La3PdSn3Ge2 (P31m), neutral Sn vacancy, 27-atom cell; GGA-PBEsol; N(E) within ~0.4 eV of E$_F$ 0.562 states/eV per atom
ordered Si$_{0.5}$Ge$_{0.5}$ (No. 146), magnesium on the silicon site (site 3 of 4), substitution level 1/24; MACE-MPA-0 (machine-learned potential); substitutional energy 0.85 eV